Calculated properties

## TiSi₂ (010) [Cmcm] deposited on InGaAs₂ (100) [zincblende (110)]
r2SCAN+rVV10 results
remark: this method failed a lab check: work of separation
work of separation per unit area: 1.81 J m⁻²

## Sb₂Te (0001) deposited on Cs₂PbCl₆ (111)
r2SCAN+rVV10 results
remark: this method failed a lab check: work of separation
work of separation per unit area: 0.32 J m⁻²

## LaMg (110) deposited on LuVO₄ (100)
r2SCAN+rVV10 results
remark: this method failed a lab check: work of separation
work of separation per unit area: 1.60 J m⁻²

## WP₂ (111) deposited on TiS₂ (0001)
r2SCAN+rVV10 results
remark: this method failed a lab check: work of separation
work of separation per unit area: 0.97 J m⁻²

## InGaSb₂ (100) [zincblende (110)] deposited on CdZnTe₂ (112) [zincblende (110)], coincidence cell 4
r2SCAN+rVV10 results
work of separation per unit interface area: 0.96 J m⁻²
shortest interatomic distance across the interface: 2.63 Å
interface dipole potential step: -0.18 eV

## AuSn₄ (010) deposited on CoF₂ (110)
r2SCAN+rVV10 results
remark: this method failed a lab check: work of separation
work of separation per unit area: 0.52 J m⁻²

## tetragonal PbTiO₃ (100) deposited on cubic ZnS (110)
r2SCAN+rVV10 results
work of separation per unit area: 0.68 J m⁻²
shortest interatomic distance across the interface: 2.04 Å
interface dipole barrier: -0.74 eV

## Li₃NbO₄ (100) deposited on CaSe (100)
r2SCAN+rVV10 results
work of separation per unit area: 0.52 J m⁻²
shortest interatomic distance across the interface: 2.47 Å
interface dipole barrier: -0.68 eV